DFT results

Pt4Zr3Si4 (Immm, orthorhombic) | GGA-PBE | density 10.69 g/cc | formation energy with respect to competing phases 50 meV/atom | atomization energy per atom 6.39 eV/atom | electronic DOS g(EF) 0.26 per eV per atom
InLiCs2F6 (P63mc, hexagonal) | r²SCAN | density 4.90 g/cc | formation energy with respect to competing phases 15 meV/atom | atomization energy per atom 4.07 eV/atom
Ir2Er6CaPo2 (Imm2, orthorhombic), element: F | r²SCAN (remark: 4f levels left out) | calculated electronic band gap with the voids filled by F atoms 0.00 eV
V2MnO7 (R-3m, rhombohedral) | r2SCAN+U | density 2.63 g/cc
Na2FeTiO4 (P2/m) | r²SCAN | density 4.16 g/cc | formation energy with respect to competing phases 63 meV/atom | atomization energy per atom 5.16 eV/atom | electronic DOS g(EF) 0.06 per eV per atom
GaIr4Co2W (P4/mmm, tetragonal), non-spin-polarized | r²SCAN | bulk modulus B 306 GPa
PtK2Te2 (Immm, orthorhombic) | HSE | calculated Eg 1.42 eV
NiFeBaAs2 (I-4m2, tetragonal), double counting: fixed, kelvin: 600 | PBEsol+DMFT at 600 K with a fixed double counting | smaller of the magnetic-ion shares of the valence and conduction band edge states in DMFT, taken as 0 when no gap exists or a wide band sets it 0.0 %
SnHgF6 (R-3, rhombohedral) | r²SCAN | volume 15.2 Å^3/atom
SrLuAlO4 (I4mm) | r²SCAN | E_f -3.39 eV/atom
W2HgCl6 (Fm-3m, cubic) | r2SCAN+rVV10 | volume 25.3 Å^3/atom
SiAsH (P213, cubic) | r2SCAN+rVV10 | net magnetization 0.00 Bohr magnetons per atom
CuLaOSe (P4/nmm, tetragonal) | an optimally tuned hybrid with spin-orbit coupling | calculated Eg 2.95 eV [observed: band gap 2.8 eV (ZrCuSiAs type)]
Y3Au4In2 (Amm2) | r²SCAN | E_f -0.87 eV/atom
Mn2Cs9Te4Cl5 (I4/mmm, tetragonal) | r2SCAN+rVV10 | volume 43.5 Å^3/atom
InAgTe (Pnma, orthorhombic) | r2SCAN+rVV10 | density 7.14 g/cc | atomization energy per atom 2.90 eV/atom | electronic DOS g(EF) 0.007 per eV per atom
chalcopyrite AlLiTe2 | r2SCAN+rVV10 | volume 29.7 Å^3/atom
GaHg3AsSCl4 (P63mc, hexagonal) | HSE | calculated Eg 3.56 eV
OsVF8 (C2/m) | r2SCAN+U | E_f -2.41 eV/atom
AlGaGe2Te2 (P-3m1, trigonal) | r²SCAN | net magnetization 0.00 Bohr magnetons per atom
Na2AuP (Cmcm) | r²SCAN | E_f -0.57 eV/atom
ZnK5As2Br (P3m1, trigonal) | r²SCAN | volume 36.0 Å^3/atom
CuI (P3m1, trigonal) | HSE | calculated direct gap Eg^dir 1.52 eV [observed: CuI (F-43m): band gap 3.1 eV (approximate value)]
BaLi2Te2 (P-3m1, trigonal) | GGA-PBE | calculated direct gap Eg^dir 2.57 eV